First-principles data

| Crystal | Symmetry | Functional | Bulk elastic modulus [GPa] |
|---|---|---|---|
| Pd6Ge2Te | P-62m | r2SCAN+rVV10 | 152 |
| Rb2GdScO4 | P-31m | r2SCAN+rVV10 | 97 |
| Nb6O | Pmma | r2SCAN | 193 |
| NaTa3N4 | P63/mmc | r2SCAN | 199 |
| V3Mo2Re4N8 | P-6m2 | r2SCAN | 381 |
| NaSnN | P63mc | r2SCAN+rVV10 | 62 |
| Mn2ZnAl | P4/mmm | r2SCAN | 95 |
| PtZn2Ga | P63/mmc | r2SCAN+rVV10 | 140 |
| MgCr3Se4 | I4/mmm | r2SCAN | 78 |
| PdTa4S8 | P63/mmc | r2SCAN | 80 |
| Pd4Hg5Sb | Cmmm | r2SCAN | 83 |
| CsNi3In5 | P6/mmm | r2SCAN+rVV10 | 35 |
| ScCuSn | P63mc | r2SCAN | 93 |
| HfPt5Zn2 | I4/mmm | r2SCAN | 219 |
| LiBe2BO4 | Pnma | r2SCAN | 199 |
| Sc2AsSe | R-3m | r2SCAN | 88 |
| InAlSiS4 | I222 | r2SCAN | 21 |
| K2Ni4CuSn3 | I4/mmm | r2SCAN+rVV10 | 23 |
| K2Se2 | P-62m | r2SCAN+rVV10 | 19 |
| Cu4NiPt4IrTe11I4 | C2/m | r2SCAN+rVV10 | 37 |
| Rb2GaSb2 | Pnma | r2SCAN+rVV10 | 16 |
| SrRh6As4 | P-6m2 | LDA | 202 |
| NiPtBe2 | Fm-3m | r2SCAN | 213 |
| Aurivillius-phase Bi2W2O9 | Pbcn | r2SCAN | 68 |
| Sc3W2Si4 | Pnma | r2SCAN | 157 |
| NpB6O12 | R-3 | r2SCAN+rVV10 | 51 |
| Na3TaP2 | Ibam | r2SCAN+rVV10 | 33 |
| Be6BPO4N4 | P-42m | r2SCAN+rVV10 | 255 |
| Ga7As5Se3 | P213 | r2SCAN+rVV10 | 58 |
| CuZnBeAlTe4 | I-4 | r2SCAN | 55 |
| LuTi30C31 | R-3 | PBEsol | 263 |
| Hf4Ta4GeSi8As3SeS3 | P4mm | r2SCAN | 142 |